Computed values

CaNiP2Pd (I-4m2) was studied in DFT-r2SCAN, where its mean imaginary dielectric constant ε₂ due to interband transitions at wavelengths of 800 to 2500 nm equals 15.

Within DFT-r2SCAN, AuBaCaSi3 (Fmmm) is found to have a mean imaginary dielectric constant ε₂ due to interband transitions at wavelengths of 800 to 2500 nm of 14.